Simulation summary

| compound | space group | system | functional | remark | result | experiment |
|---|---|---|---|---|---|---|
| tetragonal YInSnMoS8 | I-4m2 | in the YInGeMoS8 lattice | LDA | doubtful | density of states within about 0.4 eV of the Fermi energy 0.191 states/eV per atom | - |
| Hf3TiSe4Te4 | - | atomically thin sheet | rSCAN | doubtful | electron work function 5.0 eV | - |
| monoclinic Si2CGe | Cm | (010)-plane biaxial strain: -1.2% | GFN1-xTB (tight binding) | - | density of states within about 0.4 eV of the Fermi energy 0.125 states/eV per atom | - |
| monoclinic Mn2P2O7 | P2_1/c | (001)-plane biaxial strain: +1.6% | LDA | not the ground state | length of lattice vector a 4.576 angstrom; unit cell dimension b 10.28 angstrom; lattice parameter c 5.198 angstrom; crystal density 3.886 g cm⁻³; average nearest-neighbour interatomic distance 1.632 angstrom; minimum distance from Mn to its nearest neighbors 2.076 angstrom | unstrained Mn2P2O7 (monoclinic, C2/m): density = 3.71 g/cm³ (298 K) |
| cubic intermetallic InCu | Pm-3m | - | PBE | - | density of states within about 0.2 eV of the Fermi energy 0.401 states/eV per atom; mean Fermi speed 10.79 10⁵ m/s | - |
| rhombohedral lithium tantalum niobium oxide Li2TaNbO6 | R3 | - | PBE | - | calculated band gap 3.5 eV | - |
| α-CdSO4 | Pmn21 | -1.5% biaxial strain in the (001) plane | PET-OMAD-S (machine-learned potential) | without LO-TO splitting | highest Γ-point phonon frequency 1117 1/cm | - |
| monoclinic intermetallic YZr2Ni3Al3 | Cm | - | PBE | - | formation energy from the elements -0.6 eV/atom | - |